First-principles data

Calculations on Cs4Na2Li2TeSe3 in No. 42 with optB88-vdW (remark: doubtful: it includes the strain energy of another functional's geometry) yield a mixing energy relative to Cs2NaLiTe2 and Cs2NaLiSe2 in the P-4m2 structure of 8.251 meV per atom.